Computed values

1. Sc₇Cl₁₂ (R3̄, No. 148): rev-vdW-DF2 (remark: not checked against measurements; has imaginary modes; its phonons are doubtful; open d shells are described poorly without a U) harmonic enthalpy of formation at 298 K (from solid Sc and Cl2 gas at 1 bar) -1.958 eV/atom
2. Nb–Pd pair (neutral atoms, isolated), unrestricted formalism, lowest electronic state obtained: scalar-relativistic LDA (remark: unlike r2SCAN's) net number of unpaired spins (0.5 Å apart) 3